| compound | space group | case | theory | remark | result |
|---|---|---|---|---|---|
| BSe | R-3m | +1.6% biaxial strain in the (0001) plane | GW (G0W0 from r2SCAN) | - | calculated smallest direct gap 4.047 eV |
| tetragonal Cd3Hg2S5 | I-4m2, #119 | - | mBJ | - | calculated band gap 1.69 eV |
| Mg2CdO3 | P-3m1 | at 2 GPa | r2SCAN | doubtful | lattice thermal conductivity along the c axis at 300 K 9.468 W/(m K) |
| tetragonal Cu2CdTiS4 | I-42m, #121 | - | N12 | - | volume 19.6 Å³ per atom |
| monoclinic AgCuCdGeSe2S2 | C2, #5 | - | r2SCAN | - | hole mass (harmonic mean over directions) 0.247 m_e; highest zone-centre vibration of the computed cell 341.3 cm⁻¹; energy of mixing from AgCuCdGeSe4 and AgCuCdGeS4 in the I-4 structure 5.232 meV/atom |
| Ba2InO3Br | P4/nmm | - | TASK | - | calculated band gap 3.29 eV |
| triclinic Al3GaS6 | P1, #1 | - | r2SCAN | - | mean electronic relative permittivity 4.727; long-wavelength refractive index (mean over directions) 2.174 |
| tetragonal Cu4ZrS4 | I-42m, #121 | - | LDA | - | calculated smallest direct gap 1.875 eV |
| NbNi2Si2 | Fmmm | - | PBEsol+DMFT | - | largest lasting moment of a d shell in the paramagnet 0.126 μB; largest instantaneous moment of a d shell 1.740 μB; mass enhancement of the quasiparticles 1.169 |
| cubic RuCu7 | Fm-3m, #225 | - | PBEsol | - | bulk modulus 185 GPa |
| TaSiC2 | P63mc | - | HSE06 | doubtful: it includes the strain energy of another functional's geometry | formation energy 0.07 eV per atom |
| rhombohedral YAuSe2 | R-3m, #166 | constrained to the YAuS2 lattice | evGW0@r2SCAN | - | calculated smallest direct gap 3.441 eV |
| cubic MoIr7 | Fm-3m, #225 | - | SevenNet-0 (machine-learned potential) | - | lowest optical phonon at the zone centre (negative if imaginary) 18.67 cm⁻¹ |
| orthorhombic GaIn4As4N | Imm2, #44 | - | HSE06 | - | calculated band gap 0.00 eV |
| monoclinic ScAlBi2O6 | Cm, #8 | - | PBEsol | - | mean electronic relative permittivity 5.718; long-wavelength refractive index (mean over directions) 2.391 |
| triclinic CsSnGaF6 | P1, #1 | - | PET-MAD-S 1.6+D3(BJ) (machine-learned potential) | doubtful: this method may have relaxed the cell to another structure than the given one | lowest optical phonon at the zone centre (negative if imaginary) 35.15 cm⁻¹ |